Simulation summary

We ran r2SCAN+rVV10 on Sr<sub>5</sub>IrSnN<sub>2</sub> in P4/mmm and found that its states at Fermi level with spin-orbit coupling is 0.17 per eV per atom. We ran r2SCAN+rVV10 on Nb<sub>2</sub>VTe<sub>2</sub>Se<sub>4</sub> in P3m1 and found that its states at Fermi level with spin-orbit coupling is 0.28 per eV per atom. When CuPd<sub>3</sub>Te<sub>6</sub> in R3 is calculated with r2SCAN meta-GGA, the states at Fermi level with spin-orbit coupling is 0.50 per eV per atom. When ZrPtGa in P-62c is calculated with r2SCAN meta-GGA, the states at Fermi level with spin-orbit coupling is 0.27 per eV per atom. When Ti<sub>4</sub>GaSnC<sub>2</sub> in P-6m2 is calculated with r2SCAN meta-GGA, the states at Fermi level with spin-orbit coupling is 0.32 per eV per atom. We ran r2SCAN meta-GGA on HfOs2 in P63/mmc and found that its states at Fermi level with spin-orbit coupling is 0.77 per eV per atom and its cohesive energy with spin-orbit coupling is 7.67 eV/atom. When Pd<sub>7</sub>AuSe<sub>2</sub> in I4/mmm is calculated with r2SCAN meta-GGA, the states at Fermi level with spin-orbit coupling is 0.76 per eV per atom. We ran r2SCAN meta-GGA on La<sub>5</sub>Au<sub>2</sub>Sn in I4/mcm and found that its states at Fermi level with spin-orbit coupling is 0.86 per eV per atom. We ran r2SCAN meta-GGA on Hf<sub>4</sub>AuIn in P4/mmm and found that its states at Fermi level with spin-orbit coupling is 0.56 per eV per atom. We ran r2SCAN meta-GGA on Au<sub>5</sub>In<sub>2</sub>Sb<sub>2</sub> in P-3m1 and found that its states at Fermi level with spin-orbit coupling is 0.40 per eV per atom. When Ca₆Pd₂AuN in P2₁/c is calculated with r2SCAN meta-GGA, the states at Fermi level with spin-orbit coupling is 0.42 per eV per atom. We ran r2SCAN meta-GGA on RhPd<sub>8</sub>Au<sub>2</sub> in C2/m and found that its states at Fermi level with spin-orbit coupling is 1.09 per eV per atom.